compound & symmetry & method & result \\
\hline
rhombohedral La₈SnBi₄Te₃ & R-3m, No. 166 & r²SCAN+rVV10 & minimum La–Sn interatomic distance 3.24 Å; minimum La–Bi interatomic distance 3.26 Å; minimum La–Te interatomic distance 3.29 Å \\
triclinic Bi₁₂O₁₆F₅ & P-1, No. 2 & r2SCAN & minimum Bi–O interatomic distance 2.13 Å; minimum Bi–F interatomic distance 2.37 Å \\
TlYCrBr6 & C2 & r²SCAN+U+rVV10 & minimum Cr–Br interatomic distance 2.56 Å; minimum Y–Br interatomic distance 2.74 Å; minimum Tl–Br interatomic distance 3.21 Å \\
trigonal BaYPt₂Ga₂ & P-3m1, No. 164 & r2SCAN & minimum Pt–Ga interatomic distance 2.57 Å; minimum Y–Pt interatomic distance 3.02 Å; minimum Ba–Ga interatomic distance 3.53 Å \\
monoclinic Fr₃Mn₂Cl₈ & C2/m, No. 12 & r²SCAN+U+rVV10 & minimum Mn–Cl interatomic distance 2.29 Å; minimum Fr–Cl interatomic distance 3.48 Å \\
orthorhombic Hf₃Al₅ & Pmmm, No. 47 & r2SCAN & minimum Hf–Al interatomic distance 2.81 Å; Al–Al nearest-neighbor distance 2.89 Å \\
rhombohedral LaYBiAs & R3m, No. 160 & r²SCAN+rVV10 & minimum Y–As interatomic distance 2.99 Å; minimum La–As interatomic distance 3.07 Å; minimum Y–Bi interatomic distance 3.13 Å \\
tetragonal FeCu₈ & I4/mmm, No. 139 & r2SCAN & Cu–Cu nearest-neighbor distance 2.53 Å; minimum Fe–Cu interatomic distance 2.54 Å \\
hexagonal Rb₅Hg₃F₁₂ & P-62m, No. 189 & r2SCAN & minimum Hg–F interatomic distance 2.14 Å; minimum Rb–F interatomic distance 2.75 Å \\
orthorhombic BaCa₂Au & Immm, No. 71 & r2SCAN & minimum Ca–Au interatomic distance 3.03 Å; minimum Ba–Au interatomic distance 3.58 Å \\
tetragonal TaPd₃Pt₄ & I4/mmm, No. 139 & r2SCAN & minimum Pd–Pt interatomic distance 2.74 Å; minimum Ta–Pt interatomic distance 2.74 Å; Pd–Pd nearest-neighbor distance 2.80 Å \\
WMoTe2Se2 & P-3m1 & r²SCAN+rVV10 & minimum W–Se interatomic distance 2.55 Å; minimum Mo–Te interatomic distance 2.70 Å \\
hexagonal RbCa(CO₃)F & P-6m2, No. 187 & r2SCAN & minimum C–O interatomic distance 1.28 Å; minimum Ca–F interatomic distance 2.29 Å; minimum Rb–O interatomic distance 2.84 Å \\
monoclinic Rb₂HgAuCl₆ & C2/m, No. 12 & r²SCAN+rVV10 & minimum Hg–Cl interatomic distance 2.36 Å; minimum Au–Cl interatomic distance 2.43 Å; minimum Rb–Cl interatomic distance 3.30 Å \\
monoclinic Rb₂PuO₂F₄ & C2/m, No. 12 & r2SCAN & minimum Pu–O interatomic distance 1.77 Å; minimum Pu–F interatomic distance 2.20 Å; minimum Rb–F interatomic distance 2.86 Å \\
monoclinic Lu₂HgO₄ & C2/m, No. 12 & r2SCAN & minimum Hg–O interatomic distance 1.99 Å; minimum Lu–O interatomic distance 2.16 Å \\